Simulation summary

We ran HISS on a regular Si-O bond near the interface of HfO2/nitrided SiO2 on Si(001) (1.4 Å into the amorphous SiO2 from interface 2, the first interface of SiO2 with HfO2, total charge 0, reaction: among the atoms of Si-O + a free H atom, a step that breaks Hf-O and Hf-O and forms Hf-O, Hf-O, Hf-O and O-H) (remark: one path at one site in one model; a more direct path may be much lower; the path may cross electronic states; may include a change elsewhere in the stack; not checked against measurements) and found that its transition-state energy referenced to the bare neutral site and an isolated H atom is 1.18 eV. We ran HISS on a near-interface O vacancy in polar-face SiO2/4H-SiC interface model 4 (3.3 Å into the amorphous SiO2 from interface 1, the Si face, (0001), of 4H-SiC against SiO2, total charge 0, reaction: Si-Si + a free H atom → Si• + H-Si, or a bridge of H) (remark: one path at one site in one model; may include a change elsewhere in the stack; not checked against measurements) and found that its transition-state energy referenced to the bare neutral site and an isolated H atom is 0.05 eV and its final-state energy relative to the neutral site and a free H atom is -2.47 eV. When an O vacancy near the SiO2/strained-Si0.5Ge0.5(001) interface, strain set by Si (5.7 Å into the amorphous SiO2 from interface 1, total charge 0, reaction: Si-Si + a free H atom → Si• + H-Si, or a bridge of H) is calculated with RPBE (remark: one path at one site in one model; not checked against measurements), the transition-state energy referenced to the bare neutral site and an isolated H atom is 0.15 eV and the final-state energy relative to the neutral site and a free H atom is -0.91 eV.